Calculations on ZrHfCN (space group Pmma) with SCAN yield a cell volume per atom of 12.1 Å³ per atom. With r2SCAN, we obtain for AlZnSbTe (space group R3m) a cell volume per atom of 29.0 Å³ per atom.